DFT results

Within DFT (PBEsol), the band of the scissor of PH2 bonded to Si (one mode per cell) at the reacting site after the step PH3(g) → PH2* + H* (at the two atoms of one dimer (bare Si and bare Ge)) on clean (2 × 1) Si(001) surface (A_cell = 2.4 nm²) (remark: not checked against measurements; the product may have lower forms) is found to have an infrared intensity (per cell, field normal to the surface) of 1.4 km/mol.
The band of the bend of OH bonded to two Hf (the 3rd highest in wavenumber of 5 such; one mode per cell) at the reacting site after the step O-H* + (O)2HfCl2* → (O)3HfCl* + HCl (earlier: HfCl4 binds at O-H and loses Cl as HCl, then the grafted group loses Cl as HCl to another O-H; one surface proton had also moved) on hydroxylated m-HfO2(001) surface at a bridging OH coverage of 7.6 nm⁻² (A_cell = 1.1 nm²) was studied in DFT (PBEsol) (remark: not checked against measurements; the product may have lower forms), where its infrared intensity (per cell, field normal to the surface) equals 1.6 km/mol.
Within DFT (PBEsol), the band of the antisymmetric deformation of CH3 bonded to Si (6 modes per cell) at the reacting site after the step SiMe3(NMe2) → SiMe3* + NMe2* on adsorbate-free α-quartz SiO2(0001) closed by ≡Si-O-Si≡ bridges (A_cell = 1.4 nm²) (remark: not checked against measurements; the product may have lower forms) is found to have an infrared intensity (per cell, field normal to the surface) of 9.5 km/mol.
The band of the antisymmetric Si-C stretch of CH3 bonded to Ru and Si (one mode per cell) at the reacting site before the step Cl* + SiMe3* → SiMe3Cl (earlier: SiMe3Cl dissociates at its bond to Cl) on bare Ru(0001) (1.0 nm² cell) was studied in r2SCAN+rVV10 (remark: not checked against measurements), where its infrared intensity (per cell, field normal to the surface) equals 0.0 km/mol.
The band of the O-H stretch of weakly hydrogen-bonded OH bonded to two Zn (one mode per cell) at the reacting site after the step O-H* + O-MoO2Cl* → (O)2MoO2* + HCl (earlier: MoO2Cl2 binds at O-H and loses Cl as HCl) on amorphous InGaZnO4 with 6.9 OH per nm² (1.2 nm² cell) was studied in rev-vdW-DF2 (remark: not checked against measurements; one small patch, and a learned potential made the glass; the product may have lower forms), where its infrared intensity (per cell, field normal to the surface) equals 14 km/mol.
The band of the Si-Si stretch of SiH2 bonded to C and Si (mixed with the motion of the slab's own bonds; one mode per cell) at the reacting site after the step SiH3CH3(g) → SiH2CH3* + H* (at the two atoms of one dimer (bare Si and bare Si)) on clean Si0.5Ge0.5(001) (2 × 1) (A_cell = 2.5 nm²) was studied in r2SCAN+rVV10 (remark: not checked against measurements; the product may have lower forms), where its infrared intensity (per cell, field normal to the surface) equals 0.5 km/mol.
The band of the umbrella of CH3 bonded to three Mo (mixed with the antisymmetric deformation of CH3 bonded to three Mo; one mode per cell) at the reacting site after the step GaMe3 → GaMe2* + Me* on clean (110) surface of molybdenum (A_cell = 1.1 nm²) was studied in DFT (PBEsol) (remark: not checked against measurements; the product may have lower forms), where its infrared intensity (per cell, field normal to the surface) equals 7.5 km/mol.
The band of the N-H stretch of weakly hydrogen-bonded NH bonded to two Si (mixed with the antisymmetric N-H stretch of weakly hydrogen-bonded NH2 bonded to Hf and Si; one mode per cell) at the reacting site after the step N-H* + Hf(NMe2)4 → N-Hf(NMe2)3* + HNMe2 on β-phase Si3N4 (0001) surface with areal densities of 6.0 NH2/nm² and 6.0 NH/nm² (A_cell = 1.5 nm²) was studied in DFT (PBEsol) (remark: not checked against measurements; the product may have lower forms), where its infrared intensity (per cell, field normal to the surface) equals 5.0 km/mol.